Simulation summary

r²SCAN run on potassium cadmium iridium oxide K2Cd2IrO6 (space group C2/m, no. 12) finished: separation of the two highest valence bands in the VBM spin channel = 0.17 eV
r²SCAN+rVV10 run on CBrF3 (space group P21/c) finished: VB1–VB2 splitting = 0.00 eV